Simulation summary

According to DFT-LDA, Ba-doped polar orthorhombic HfO2 (Pca2₁) with Ba on 3.12% of cation sites and charge-compensating vacancies on 1.56% of O sites ((001) film at -1% biaxial strain, one quasi-random Hf31BaO63 cell, lowest unconstrained path found for polarization reversal in 32 formula units) (remark: not checked against measurements; the path passes a structure below both polar states) has a switching barrier of 33.8 meV per formula unit.

According to r2SCAN meta-GGA, Ir (Fm-3m) (under a constant hydrostatic tension of 2 GPa, in shear on (111) along [11-2], other stresses relaxed, stress and strain counted from the hydrostatic state) (remark: past the first instability in r2SCAN) has a shortest Ir-Ir distance (among the unstrained crystal's neighbours, at the highest stress) of 2.68 Å and a longest Ir-Ir distance (among the unstrained crystal's neighbours, at the highest stress) of 2.95 Å.

At the ωB97M-V/SMD//B3LYP-D4 level, the aqueous reaction H2O + Si(OH)3(OBF(OH)) → BF(OH)2 + Si(OH)4 (undissociated molecules at 1 mol/L in pure water, no explicit solvent) (remark: checked against only a few measurements) shows a Gibbs energy of reaction at 25 °C of -10.8 kJ/mol and an electronic energy of reaction of 4.3 kJ/mol.

At the HSE06 (partly with r2SCAN force constants) + T-matrix and Boltzmann transport level, a vacancy on O's site in ZnInGaO4 (R3m) (ordered model, (1 Ga + 3 In)-coordinated O site, neutral, 1e20 defects/cm³, averaged over directions) (remark: the same calculation in r2SCAN missed its lab check; the real, disordered material conducts heat much less well; a lower structure may have been missed; this charge state may not be the stable one) shows a lattice thermal conductivity at 200 K of 28.5 W/(m K), a lattice thermal conductivity at 400 K of 13.8 W/(m K) and a lattice thermal conductivity at 600 K of 9.24 W/(m K).

At the RPBE//r2SCAN+rVV10 level, the ligand transfer O* + Htfac → O-H* + tfac* (tfac = trifluoroacetylacetonate), which hands tfac to a top Si atom (originally bonded to 4 O) on a-SiO2 with free OH at 1.4 per nm² (1.45 nm² cell) (remark: not checked against measurements; one patch of a glass that a learned potential made; other bonds change too; the site is in a strained three-membered ring; the surface is metastable, as it has a lower form) shows a reaction energy (from the separated reactants to the product) of -0.03 eV.

According to transition-state theory on optB88-vdW//r2SCAN+rVV10, MoOF4 adsorbed on amorphous Al2O3 with 7.2 OH per nm² (1.11 nm² cell) (remark: not checked against measurements; one patch of a glass that a learned potential made; the reference surface relaxed to a lower form; the slab has a lower form) has a Arrhenius activation energy of molecular desorption (250 °C) of 1.83 eV, a log10 of the rate constant of molecular desorption in s⁻¹ (150 °C) of -4.3, a log10 of the rate constant of molecular desorption in s⁻¹ (250 °C) of -0.1, a log10 of the rate constant of molecular desorption in s⁻¹ (350 °C) of 2.7 and a log10 of the rate constant of molecular desorption in s⁻¹ (450 °C) of 4.7.

According to ωB97M-V//ωB97X-D3(BJ), the dissociative (e,2e) reaction of gas-phase AlBr2 leading to neutral AlBr and the Br⁺ ion (remark: not checked against measurements) has a thermochemical threshold energy at 0 K of 13.84 eV.

At the transition-state theory with Eckart tunneling on CCSD(T)//ωB97X-D3(BJ) level, the gas-phase addition reaction of WOF4 with SiH4 giving WH(SiH3O)F4 (remark: not checked against measurements; may be far slower at low pressure; its basis overbinds saddles with such heavy atoms, so the barrier is probably too low) shows a log10 of the rate constant in cm³ molecule⁻¹ s⁻¹ (100 °C, high-pressure limit) of -29.5, a log10 of the rate constant in cm³ molecule⁻¹ s⁻¹ (200 °C, high-pressure limit) of -26.0, a log10 of the rate constant in cm³ molecule⁻¹ s⁻¹ (300 °C, high-pressure limit) of -23.6 and a log10 of the rate constant in cm³ molecule⁻¹ s⁻¹ (400 °C, high-pressure limit) of -22.0.

At the ωB97M-V/SMD//B3LYP-D4 level, the aqueous oxidation of the Si-Si bond of SiH2(OH)-Si(SiH3)3 (a cluster model of silicon) by H2O2 (3 further explicit waters, etchant at 1 mol/L, multistep oxidation) (remark: this method missed its lab check; the change with temperature is unreliable) shows a Gibbs energy barrier at 80 °C (largest rise from the reactants or any minimum reached first) of 97.0 kJ/mol and a log10 of the Eyring rate per bond in s⁻¹ (80 °C, 1 mol/L of etchant) of -1.5.

At the r2SCAN+rVV10 level, initially bare InP(110), after adsorbing 4.1 Cl per nm² (1.47 nm² cell) (remark: a rebuilt layer, which a real surface needn't reach; from a provisional projection) shows a mean Cl-In ICOHP (added Cl bonded to 2 In) of -3.62 eV and a mean Cl-In bond order ICOBI (added Cl bonded to 2 In) of 0.52.

At the r2SCAN meta-GGA level, an O atom (bonded to 3 Ga; 3.64 Å from the defect) at an O vacancy (charge +2; the missing O was bonded to 3 Ga; nearest metals Ga at 2.6 Å, Ga at 2.8 Å, Ga at 2.8 Å, Ga at 3.0 Å and Ga at 3.2 Å) in amorphous Ga2O3 (remark: not checked against measurements; a learned potential made the glass; without the cell's charged background, about 0.2 eV higher per unit of positive charge; with the core hole its sign may differ) shows an initial-state O 1s binding-energy shift (relative to its element's mean in the defect-free film) of -0.42 eV and an initial-state O 1s binding-energy shift (relative to the same atom without the defect) of 0.00 eV.

At the r2SCAN+rVV10 level, the etch step *WBr3 + *Br → WBr4(g) (the W is an adatom, and takes Br from the terrace) on W(110) with a terrace Br coverage of 3.5 nm⁻² (1.13 nm² cell) (remark: not checked against measurements; the initial surface has a lower form; the open-shell product is less sure) shows a reaction energy (to the separated products) of 6.28 eV.

At the HISS level, Cu at an interstitial site next to substitutional C in diamond cubic silicon (net spin 1 μB at charge 0 and 0 μB at charge -1, in a metastable form at charge 0) (remark: one charge is never the lowest (negative U); the pair isn't bound at some charges; this method missed its lab check) shows a transition level above valence band (0/-1) of 0.94 eV and a transition level below conduction band (0/-1) of 0.49 eV.

According to r2SCAN meta-GGA, the recoil ejection of Cl from the surface of β-Si3N4(0001) with 6.0 NH2 and 6.0 NH per nm², then modified (NH2 replaced by Cl: 0.7 per nm²) (kick along the outward normal to the Cl atom, which has 1 Cl-Si bond to the surface and lies 0.48 Å below the highest atom, 1.50 nm² cell at 0 K) (remark: not checked against measurements) has a frozen-atom removal energy (to take neutral Cl far away with every atom frozen) of 4.93 eV.

At the rev-vdW-DF2 level, AlH3(N(CH3)3) on RhAl(110) terminated by both Al and Rh shows a zero-point energy change on adsorption of 0.02 eV, a net Bader charge on the adsorbate of 0.65 e, a work function change on adsorption (one adsorbate per 1.01 nm²) of -1.64 eV and a highest harmonic wavenumber of the adsorbate of 3047 cm-1.

According to harmonic transition-state theory on r2SCAN+rVV10//rev-vdW-DF2, the elementary step CH2CHCHCH2O* + * → CH2CHCCH2O* + H* on Ru(10-15) (remark: the same calculation in rev-vdW-DF2 missed its lab check on barriers) has a log10 of the forward rate constant in s⁻¹ (200 °C) of 8.9, a log10 of the forward rate constant in s⁻¹ (300 °C) of 9.6, a log10 of the forward rate constant in s⁻¹ (400 °C) of 10.0 and a log10 of the backward rate constant in s⁻¹ (300 °C, per site at unit coverages) of 7.2.